Computed values

Br2 I4 K2 Nb1 (space group I4/mmm) by DFT-PBEsol => density of states within about 0.2 eV of the Fermi level 0.873 states/eV per atom
C1 F1 Sr1 (space group C2/m), -4.5% biaxial strain in the (001) plane by hybrid DFT (HSE06) => lattice constant a 6.896 Å, lattice constant b 3.927 Å, lattice constant c 7.549 Å, density 3.870 g/cm³, mean distance to the nearest neighbour 2.051 Å, shortest distance from C to its first shell of neighbours 1.245 Å
Al4 Pt1 Ru2 (space group R-3m) by hybrid DFT (HSE06) => density of states within about 0.2 eV of the Fermi level 0.348 states/eV per atom
In6 Sr1 Zn4 (space group P-6m2) by vdW-DF-C09 => volume 22.9 Å³ per atom